Simulation summary

Within r2SCAN+U+rVV10, the (0001) surface of KNi2TiO3(AsO4) (space group R-3) is found to have a γ_surf of 0.27 J/m^2.
Within RPBE, PtCd₄(110) (space group Im3̄m) is found to have a H adsorption energy (RPBE) of -0.24 eV, an OH adsorption energy (RPBE) of 0.03 eV and a RPBE adsorption energy of H relative to that of OH of -0.27 eV.
Within DFT (r2SCAN), MnIr₃(0001) (space group P6₃/mmc) is found to have a r2SCAN E_ads(N₂, molecular) of -0.73 eV.
Hf₂Sb(100) (space group Pnnm) was studied in DFT (r2SCAN), where its γ_surf equals 1.43 J/m^2.
Within r2SCAN+U, Mg₁₃Ni₄VO₁₈ (space group C2) is found to have a largest local moment of 2.21 Bohr magnetons, a volume magnetization μ_0M of 0.00 T and an energy change from FM to the most stable non-FM ordering of -48 meV per magnetic atom.
Zn₁₆PbGe₁₅Sb₃₂ (space group P4̄) was studied in HSEsol, where its magnetic moment per atom equals 0.00 μB per atom.
Within DFT-PBEsol, NiIrSb3 (space group Pnma) is found to have a mean atomic volume of 20.1 Å³/atom.
RePt₂(110) (space group Immm) was studied in DFT (r2SCAN), where its E_vac − E_F equals 5.50 eV.